a rearranged form of fluorinated monoclinic HfO2(-111), with F, after replacing 3.1 O per nm² by 2 F each, 1.31 nm² cell by r2SCAN+rVV10 (remark: a rebuilt layer, which a real surface needn't reach; from a provisional projection) -> average ICOHP of the F-Hf bonds for added F coordinated to 2 Hf -4.32 eV, ICOBI bond index of the F–Hf bonds, averaged over added F with Hf coordination number 2 0.44
InGaZnO4 (R3m) with Ge on 6.25% of the Zn sites (7.7×10²⁰ cm⁻³), crystal with Ga and Zn in separate layers, periodic array of neutral dopants, at the undoped r2SCAN lattice, no spin-orbit coupling by r2SCAN meta-GGA (remark: the same calculation in HSE06 missed its lab check) -> calculated shift in band-gap energy when the undoped host is given as many electrons, balanced by a uniform positive background charge 0.000 eV, optical bandgap increase of the undoped host with as many excess electrons in a homogeneous neutralizing background 1.447 eV, optical mass of the pristine host at the same free-electron density with compensating jellium 0.497 m_e, bare free-carrier plasmon energy of the impurity-free host with the same number of added electrons in jellium 2.06 eV
reaction AlH2(EtCp)* → AlH2* + (EtCp)* on Al/Co-terminated CoAl(110) by rev-vdW-DF2 (remark: this method puts whole depositions too far uphill) -> reaction energy E_rxn, non-interacting separate adsorbates 0.14 eV
α-cristobalite SiO2(101) slab with 4.9 Si-bound CH3 per nm² of surface, surface C atom (bonded to 3 H, and to C of the adsorbate; 1.6 Å above the adsorbate-free surface's top heavy atom) beside reacted CO2 (turned into C2H3O2 (with CH3 from the slab, on Si)), adsorbed at a surface density of 0.61 × 10¹⁴ per cm² by r2SCAN+rVV10 (remark: other products may be lower) -> bond length d(C-H) 1.09 angstrom, d(C_surf–C_ads) 1.50 angstrom